- amorphous InGaZnO_x (In/Ga/Zn molar ratio 1/2/1), In atom (bonded to 6 O; 2.95 Å from the defect) at interstitial H (charge -1; as a hydroxyl; nearest metals Zn at 2.3 Å, Ga at 2.4 Å, Zn at 2.9 Å, In at 2.9 Å and Ga at 3.0 Å): HSE06 on r2SCAN geometries (remark: such values missed their lab check, which had only other elements; a learned potential made the glass; metals trap two of the electrons, and in HSE06 such forms are almost never as stable as charge +1; includes a lasting rearrangement of the glass) quadrupole coupling C_Q of ¹¹⁵In -173 MHz
- amorphous InGaZnO_x (In/Ga/Zn molar ratio 3/1/2), In atom (bonded to 5 O; 3.55 Å from the defect) at an O vacancy holding one H (charge +1; as H on metal; the missing O was bonded to 2 In and 2 Zn; nearest metals Zn at 1.9 Å, In at 2.1 Å, In at 2.9 Å, Zn at 3.1 Å and Ga at 3.1 Å): LAK on r2SCAN geometries (remark: such values missed their lab check, which had only other elements; a learned potential made the glass) quadrupole coupling C_Q of ¹¹⁵In 177 MHz
- InGaZnO₄ (amorphous), In atom (bonded to 6 O; 3.07 Å from the defect) at interstitial H (charge -1; as H on metal; nearest metals Ga at 1.6 Å, In at 2.5 Å, In at 2.8 Å, In at 3.1 Å and Ga at 3.2 Å): HSE06 on r2SCAN geometries (remark: such values missed their lab check, which had only other elements; a learned potential made the glass; usually not the lowest form at this charge) quadrupole coupling C_Q of ¹¹⁵In 194 MHz
- amorphous In-Ga-Zn oxide (In:Ga:Zn = 4:2:3), In atom (bonded to 5 O and 1 H; to 5 O without the defect; 2.39 Å from the defect) at interstitial H (charge -1; as H on metal; nearest metals Zn at 1.7 Å, Zn at 1.8 Å, In at 2.4 Å, In at 3.2 Å and Ga at 3.2 Å): HSE06 on r2SCAN geometries (remark: such values missed their lab check, which had only other elements; a learned potential made the glass; usually not the lowest form at this charge; includes a lasting rearrangement of the glass) quadrupole coupling C_Q of ¹¹⁵In -122 MHz
- amorphous InGaZnO_x (In/Ga/Zn molar ratio 10/1/1), In atom (bonded to 5 O at 2.10 to 2.19 Å), defect-free quenched configuration #2: LAK on r2SCAN geometries (remark: such values missed their lab check, which had only other elements; a learned potential made the glass) quadrupole coupling C_Q of ¹¹⁵In 137 MHz
- amorphous InGaO_x (In/Ga = 1/1), In atom (with a share of the trapped electrons; neighbours O at 2.10, 2.16, 2.21 and 2.26 Å; nearest metal Ga at 2.53 Å; 4.94 Å from the defect) at interstitial H (charge -1; as a hydroxyl; nearest metals Ga at 2.6 Å, In at 2.6 Å, In at 2.6 Å, In at 2.7 Å and In at 3.2 Å): HSE06 on r2SCAN geometries (remark: such values missed their lab check, which had only other elements; a learned potential made the glass; it may ionize in a larger cell; metals trap two of the electrons, and in HSE06 such forms are almost never as stable as charge +1) quadrupole coupling C_Q of ¹¹⁵In -405 MHz, field-gradient asymmetry η 0.55
- In₂O₃ (amorphous), In atom (bonded to 5 O; to 6 O without the defect; 2.40 Å from the defect) at an O vacancy holding two H (charge +2; as one H on metal and a hydroxyl; the missing O was bonded to 4 In; nearest metals In at 2.0 Å, In at 2.3 Å, In at 2.4 Å, In at 3.0 Å and In at 3.7 Å): r2SCAN (remark: such values missed their lab check, which had only other elements; a learned potential made the glass) quadrupole coupling C_Q of ¹¹⁵In 187 MHz, field-gradient asymmetry η 0.79
- amorphous InGaO_x (In/Ga = 2/1), In atom (with a share of the trapped electrons; neighbours O at 2.10, 2.15, 2.25 and 2.27 Å; nearest metal Ga at 2.60 Å; 4.53 Å from the defect) at interstitial H (charge -1; as a hydroxyl; nearest metals Ga at 2.4 Å, In at 2.7 Å, In at 2.8 Å, In at 2.8 Å and In at 3.2 Å): r2SCAN (remark: such values missed their lab check, which had only other elements; a learned potential made the glass; it may ionize in a larger cell; metals trap two of the electrons, and in HSE06 such forms are almost never as stable as charge +1) quadrupole coupling C_Q of ¹¹⁵In -313 MHz, field-gradient asymmetry η 0.86